DFT results

lead niobate (space group R3, no. 146) | GGA-PBE | formation energy from the elements: -2.43 eV/atom
Cu3Ag3Sn2 (space group R3m, no. 160) | LDA | density of states within about 0.2 eV of the Fermi energy: 0.214 states/eV per atom
Zn2PCl (space group P3m1, no. 156), +3% biaxial strain in the (0001) plane, other dimensions held | HSE | computed minimum vertical band gap: 0.560 eV
PbHf2SiO8 (space group Pm) | r²SCAN | formation energy from the elements: -2.80 eV/atom
dipotassium selenide (space group Fm-3m, no. 225), on the lattice of K2Te | HSE | computed band-gap energy: 2.40 eV
ordered Zr0.5Ti0.5H2 (space group C2/m, no. 12) | MACE-MPA-0 (machine-learned potential) (remark: doubtful) | formation energy from the elements: -0.57 eV/atom
ZrAsBr, two-dimensional structure, +2.4% uniaxial strain in its plane, at right angles to a shortest lattice vector, other dimensions held | LDA (remark: doubtful) | VBM depth below vacuum: 5.36 eV
gallium(II) selenide, two-dimensional structure, -1% uniaxial strain along a shortest lattice vector | r²SCAN | VBM depth below vacuum: 6.09 eV